r²SCAN run on Zn3Ti2O7 (space group Cmc2_1, orthorhombic) finished: ΔEf = -2.42 eV per atom
r²SCAN run on Rb6V2O7(O2) (space group P2_1, monoclinic) finished: ΔEf = -2.18 eV per atom